Simulation summary

- InGaZnO4 in a low-density amorphous state at 4.75 g/cm³, H atom (no metal; nearest O at 2.91 and 3.33 Å; H at 0.747 Å) at an O vacancy with two H 3.0 Å away (charge +1; as H2; the missing O was bonded to 1 Ga and 2 Zn; the metals nearest to the vacant site are Ga at 1.8 Å, Zn at 2.6 Å, Zn at 2.8 Å, In at 3.1 Å and Ga at 3.7 Å): HSE06 on r2SCAN geometries (remark: a learned potential made the glass; the structure isn't a minimum in HSE06; this form is never the stable one in HSE06) site-projected s spin magnetisation (PAW sphere) 0.001 electrons
- Bi/Sc co-doped CaTiO3 perovskite (4 Bi replacing Ca and 4 Sc replacing Ti per 8 f.u.), one SQS realization, stress-free, space group Cc, pseudocubic lattice axes a ≤ b ≤ c, monodomain at 0 K, mechanically clamped: PBEsol (remark: the same calculation in r2SCAN+rVV10 missed its lab check; the perovskite cell's tilts and polarity may come from its cation order; the cell is polar, so this may be a frozen ferroelectric's response; r2SCAN+rVV10 overestimates undoped CaTiO3's permittivity) ΔD/(ε0 ΔE) along c between E = ±1 MV/cm 52.1, P(1 MV/cm) − P(0) along c in the stiffer sense 3.92 μC/cm2, stored energy density at 1 MV/cm along c (stiffer field polarity) 1.90 J/cm³, induced polarization at 1 MV/cm in the softer direction along the c axis 5.14 μC/cm2, stored energy density at 1 MV/cm along c (softer field polarity) 2.74 J/cm³
- As-doped wurtzite AlN (2.08% anion substitution), Al48N47As cell relaxed to zero stress, spatially uniform P reversal passing through the layered hexagonal configuration: PBEsol (remark: not checked against measurements) ferroelectric switching energy barrier 216.6 meV per formula unit, total energy change on polarization reversal with the dopant configuration frozen 0.0 meV per formula unit, switched charge density along c divided by two (Ps) 131.9 μC/cm2
- (101)-oriented α-cristobalite SiO2 with a single-silanol surface concentration of 4.9 × 10¹⁴ cm⁻², O atom (in C4H10GaO3; bonded to C and O) of the adsorbed product of the step O-GaEt2* + O3 → O-GaEt(CH2CH2-OOOH)* (earlier: GaEt3 binds at O-H and loses Et as C2H6), surface concentration Γ = 0.61 nm⁻²: r2SCAN on r2SCAN+rVV10 geometries (remark: the product may have lower forms) Bader charge on O in the ground state -0.55 e
- (100)-oriented MgO with a clean surface, reaction Mg* + 2 HCl(g) + 2 CH3CN(g) → Mg vacancy holding 2 H + MgCl2(CH3CN)2(g) at a top Mg atom (originally bonded to 5 O), surface area of 1.41 nm² per cell: RPBE//r2SCAN+rVV10 (remark: not checked against measurements) overall reaction energy per removed atom -0.65 eV
- cubic BAs [F-43m], antimony substitutional on boron, ground-state configuration in each charge state: DD-r2SCAN (remark: not checked against measurements) defect relaxation volume for q = 0 25.1 Å^3, rate of change of formation energy with (001) in-plane biaxial tensile strain at charge 0 -349 meV/%, lowest slope of formation energy vs. tensile strain among defect orientations, uniaxial stress along [110], charge 0 -205 meV/%, dE_f/dε for uniaxial stress ∥ [110] (ε > 0 in tension, q = 0, max. over orientations) -139 meV/%
- SH/H-terminated Ge(100)-(2×1) (one of each per dimer, all SH on the same side of the dimer row), band of the Mo-Cl stretch of Cl bonded to Mo (mixed with the skeletal bend at Mo bonded to Cl, two O and S; one mode per cell) at the reacting site after the step S-H* + MoO2Cl2 → S-MoO2Cl* + HCl, in-plane cell area of 1.3 nm²: rev-vdW-DF2 (remark: not checked against measurements; the product may have lower forms) infrared intensity per cell for polarization perpendicular to the surface 0.1 km/mol
- Ti2AlC [P63/mmc], vacancy-assisted rhenium migration, Al-site substitutional–vacancy pair, vacancy also on the Al site: r²SCAN (remark: this method missed its lab check; diffusion in real samples may be far faster) activation energy for diffusion including the vacancy formation energy relative to bulk aluminum 3.70 eV